Calculated properties

| Compound | Case | Method | Remark | Result |
|---|---|---|---|---|
| hydroxylated hexagonal La2O3(0001), with 10.0 OH per nm² | C atom (in C2H5S; bonded to 3 H and C) of reacted EtSH (split into C2H5S (on La) and H (on O)), coverage 0.83 per nm² | r2SCAN on r2SCAN+rVV10 geometries | one of several forms of this termination; the surface is metastable, as it has a lower form; other products may be lower | initial-state Bader charge of C (no core hole) 0.04 e |
| bare TiN (100) substrate | C atom (bonded to 2 H and 2 C; one of 2 alike) of intact adsorbed tricarbonyl(1,3-cyclohexadiene)ruthenium, surface coverage 0.86 nm⁻² | r2SCAN on r2SCAN+rVV10 geometries | the hole is probably overscreened in this small cell; a charge-transfer final state, so the main line may lie higher | Bader charge on C in the core-hole state, including the charge of the hole -1.07 e; Bader electrons gained by the adsorbate upon core-hole creation (overestimates the charge transfer) 0.63 |
| Ru(0001), with a quarter layer of O in hcp hollows (2×2) | C atom (bonded to 3 H and In; one of 3 alike) of intact adsorbed InMe3, coverage 0.99 per nm² | r2SCAN on r2SCAN+rVV10 geometries | at best metastable, as a reacted form is lower | initial-state Bader charge of C (no core hole) -0.37 e; Bader charge on C in the core-hole state, including the charge of the hole -1.19 e; Bader electrons gained by the adsorbate upon core-hole creation (overestimates the charge transfer) 0.46 |
| gaseous (1,5-cyclooctadiene)(ethylcyclopentadienyl)iridium (Ir(EtCp)(cod)) | C atom (bonded to 2 H and 2 C; C-C 1.50 to 1.52 Å), isolated molecule | r2SCAN on r2SCAN+rVV10 geometries | - | initial-state Bader charge of C (no core hole) 0.04 e; Bader charge on C in the core-hole state, including the charge of the hole -1.10 e |
| bare (110)-oriented tungsten surface | C atom (in C8H13Pt; bonded to 3 H and Pt, and to W of the surface) of reacted Pt(MeCp)Me3 (split into C8H13Pt (on W) and CH3 (on W)), surface coverage 0.88 nm⁻² | r2SCAN on r2SCAN+rVV10 geometries | other products may be lower | initial-state Bader charge of C (no core hole) -0.31 e; Bader charge on C in the core-hole state, including the charge of the hole -1.10 e; Bader electrons gained by the adsorbate upon core-hole creation (overestimates the charge transfer) 0.71 |
| α-cristobalite SiO$_{2}$ (101) with silanol number α$_{OH}$ = 4.9 nm⁻² (single silanols) | C atom (in C4H10AlO4; bonded to 2 O and 2 C) of the adsorbed product of the step O-AlMe(OiPr)* + O3 → O-AlMe(OCMe2-OOOH)* (earlier: AlMe2(OiPr) monomer binds at O-H and loses Me as CH4), surface coverage 0.61 nm⁻² | r2SCAN on r2SCAN+rVV10 geometries | the product may have lower forms | initial-state Bader charge of C (no core hole) 1.01 e; Bader charge on C in the core-hole state, including the charge of the hole -0.08 e; Bader electrons gained by the adsorbate upon core-hole creation (overestimates the charge transfer) 0.08 |
| bare CoSi$_{2}$(111) slab whose topmost trilayer is Si–Co–Si | C atom (in C2H5Al; bonded to 3 H and C) of reacted AlEt3 (split into C2H5Al (on Co and Si) and 2 × C2H5 (on Si)), surface coverage 0.91 nm⁻² | r2SCAN on r2SCAN+rVV10 geometries | other products may be lower | initial-state Bader charge of C (no core hole) 0.00 e; Bader charge on C in the core-hole state, including the charge of the hole -1.11 e; Bader electrons gained by the adsorbate upon core-hole creation (overestimates the charge transfer) 0.44 |
| bare Ir(111) | C atom (in C9H15Pt; bonded to 2 H and C, and to Ir of the surface) of the adsorbed product of the step Pt(MeCp)Me3 → C9H15Pt* + H* (Pt(MeCp)Me3 dissociates at a C-H bond of the ring's methyl), coverage 0.98 per nm² | r2SCAN on r2SCAN+rVV10 geometries | the product may have lower forms | initial-state Bader charge of C (no core hole) -0.07 e; Bader charge on C in the core-hole state, including the charge of the hole -1.11 e; Bader electrons gained by the adsorbate upon core-hole creation (overestimates the charge transfer) 0.78 |
| bare Al(111) | C atom (in C6H18HfN3; bonded to 3 H and N; one of 6 alike) of the adsorbed product of the step Hf(NMe2)4 → Hf(NMe2)3* + NMe2*, coverage 0.91 per nm² | r2SCAN on r2SCAN+rVV10 geometries | the product may have lower forms; the hole is probably overscreened in this small cell; a charge-transfer final state, so the main line may lie higher | Bader charge on C in the core-hole state, including the charge of the hole -0.77 e; Bader electrons gained by the adsorbate upon core-hole creation (overestimates the charge transfer) 0.64 |
| clean Si(100)-p(2×2) with buckled dimers | C atom (bonded to 3 H and Si; one of 3 alike) of intact adsorbed SiMe3F, surface coverage 0.85 nm⁻² | r2SCAN on r2SCAN+rVV10 geometries | at best metastable, as a reacted form is lower | initial-state Bader charge of C (no core hole) -0.85 e; Bader charge on C in the core-hole state, including the charge of the hole -1.45 e; Bader electrons gained by the adsorbate upon core-hole creation (overestimates the charge transfer) 0.12; spread of initial-state C 1s binding-energy shifts over like sites (maximum minus minimum) 0.18 eV |
| bare (110)-oriented molybdenum surface | C atom (bonded to 3 H and C; one of 2 alike) of intact adsorbed tricarbonyl(2,3-dimethylbutadiene)ruthenium, surface coverage 0.89 nm⁻² | r2SCAN on r2SCAN+rVV10 geometries | at best metastable, as a reacted form is lower; a charge-transfer final state, so the main line may lie higher | Bader charge on C in the core-hole state, including the charge of the hole -1.11 e; Bader electrons gained by the adsorbate upon core-hole creation (overestimates the charge transfer) 0.69 |
| Si$_{3}$N$_{4}$(0001) (β phase, NH$_{2}$: 6.0 nm⁻², NH: 6.0 nm⁻²) | C atom (in CH5InN; bonded to 3 H and In) of the adsorbed product of the step N-InMe2* + NH3 → N-InMe(NH2)* + CH4 (earlier: InMe3 binds at N-H and loses Me as CH4), surface coverage 0.67 nm⁻² | r2SCAN on r2SCAN+rVV10 geometries | the product may have lower forms | initial-state Bader charge of C (no core hole) -0.35 e; Bader charge on C in the core-hole state, including the charge of the hole -1.19 e; Bader electrons gained by the adsorbate upon core-hole creation (overestimates the charge transfer) 0.21 |